According to r2SCAN meta-GGA, tetragonal MgB$_{2}$H$_{8}$ (space group P4$_{2}$nm) (+0.5% (100) biaxial strain) has an average volume per atom of 8 Å^3/atom.
At the DFT (PBEsol) level, tetragonal SnGe$_{2}$O$_{3}$ (space group I4/mmm) shows a formation energy from the elements of -0.8 eV per atom.
At the SevenNet-l3i5 (machine-learned potential) level, NiMn2Se4 (space group Fd-3m) shows a polycrystalline shear modulus in the Voigt-Reuss-Hill approximation of 28.07 GPa, a modulus of elasticity (Hill average) of 55.58 GPa, a C$_{11}$ of 54.03 GPa, a C$_{12}$ of 0.22 GPa and a C$_{44}$ of 28.88 GPa.
According to PET-OMat-S (machine-learned potential), orthorhombic ZnHgSeTe (space group Pmm2) has a polycrystalline shear modulus in the Voigt-Reuss-Hill approximation of 17.61 GPa, a modulus of elasticity (Hill average) of 46.39 GPa, an isotropic Poisson ratio (VRH) of 0.317, a polycrystalline P-wave velocity of 3.171 km s⁻¹, a polycrystalline transverse sound velocity of 1.642 km s⁻¹ and a Debye temperature from elastic constants of 176.1 K.
According to PET-OMAD-S (machine-learned potential), tetragonal SbSe$_{3}$ (space group P4/mmm) (at the lattice parameters of AgSe$_{3}$) has a C$_{44}$ of 3.47 GPa and an isotropic Poisson ratio (VRH) of 0.416.
According to DFT-LDA, Ge3Si3N8 (space group Pm) (-1.5% biaxial strain in the (100) plane) has a calculated E$_{g}$ of 3.6 eV.
At the PET-OMat-S (machine-learned potential) level, TaTiSi2 (space group Pmc21) shows a polycrystalline shear modulus in the Voigt-Reuss-Hill approximation of 98.33 GPa and a modulus of elasticity (Hill average) of 248.2 GPa.
According to LAK, orthorhombic Pb$_{3}$SnTi$_{2}$O$_{9}$ (space group Cmmm) (pressure: 4.5 GPa) has an average volume per atom of 13 Å^3/atom.
At the r2SCAN meta-GGA level, monoclinic Y$_{2}$FeCoO$_{6}$ (space group P2$_{1}$/c) shows a magnetization M of 0.5 μB/atom.
At the DFT (PBE) level, orthorhombic FeCo$_{2}$Mn (space group Pmmm) (at the lattice parameters of FeCo$_{2}$Pt) shows a magnetization M of 2.2 μB/atom.
According to MACE-MPA-0 (machine-learned potential), Zr5Mn5Si6 (space group P31m) has a lowest optical phonon frequency at Γ (imaginary shown as negative) of 54.68 cm^-1.
According to r2SCAN meta-GGA, cubic ordered Al$_{0.25}$Ga$_{0.75}$Bi (space group P$\bar{4}$3m) (remark: doubtful: it includes the strain energy of another functional's geometry) has a formation energy from the elements of 0.0 eV per atom.